Simulation summary

tetragonal MnFe [P4/mmm], (110)-oriented surface, film 8.6 angstroms in thickness / DFT (LDA) (remark: doubtful) / density of states within about 0.2 eV of the Fermi level 1.734 states/eV per atom
tetragonal WSi2 [I4/mmm], (110) surface, 6.8 Å film / DFT-PBE / density of states within about 0.2 eV of the Fermi level 0.702 states/eV per atom
HfRuTiN3 [Imm2] / rev-vdW-DF2 / density of states within about 0.2 eV of the Fermi level 0.377 states/eV per atom
molybdenum, (111)-oriented surface, film 4.5 angstroms in thickness / DFT-PBE (remark: doubtful) / density of states within about 0.2 eV of the Fermi level 0.695 states/eV per atom